DFT results

- Ga4PN2As (Amm2, #38): DFT-PBE (remark: doubtful: it includes the strain energy of another functional's geometry) enthalpy of mixing ΔH_mix from the Amm2 end members Ga4P3As and Ga4N3As 77.14 meV/atom